Calculated properties

formula	space group	method	DOS(EF) [per eV per atom]
Y4NiIr2	R-3m	r2SCAN meta-GGA	0.48
UPu2S6	Immm	r2SCAN meta-GGA	0.36
SrPtGe2Si	I4mm	r2SCAN meta-GGA	0.31
2H-NbSe2	-	r2SCAN+rVV10	0.33
Sr2PtAgIn4	Amm2	r2SCAN meta-GGA	0.38
La2PtTe	R3m	r2SCAN+rVV10	0.29
Ca6Cu2Sn7	C2/m, no. 12	r2SCAN meta-GGA	0.27
AsGa3V12	Pmmm, no. 47	r2SCAN meta-GGA	1.24
AlCuZr2	Amm2, no. 38	r2SCAN meta-GGA	1.05
Nb5Si4	P41212	r2SCAN meta-GGA	0.58
Ca2S6Y3	C2/m, no. 12	r2SCAN meta-GGA	0.24
FeMnO6Sr2	Fm-3m, no. 225	r2SCAN+U	0.31
La3Ni4As4	Immm	r2SCAN meta-GGA	0.44
Au7Cu2Ga2	C2/m, no. 12	r2SCAN meta-GGA	0.32
CoHfTe2	Cmce, no. 64	r2SCAN+rVV10	0.22
CaPPd	P-6m2, no. 187	r2SCAN meta-GGA	0.47
Co2Sn13	P-1	r2SCAN meta-GGA	0.35
CaMn3N3	P21/m	r2SCAN meta-GGA	0.25
Au3Ga7In	R-3c, no. 167	r2SCAN meta-GGA	0.37
RhZr5	P4/mmm, no. 123	r2SCAN meta-GGA	1.01
Dy5Ir4Si10	P4/mbm, no. 127	r2SCAN meta-GGA	0.35
Ba5Bi4Sr	C2/m, no. 12	r2SCAN+rVV10	0.066
BaNiIn6	P4/mmm	r2SCAN meta-GGA	0.32
Ba2MgPt4Sb3	P-4m2, no. 115	r2SCAN meta-GGA	0.44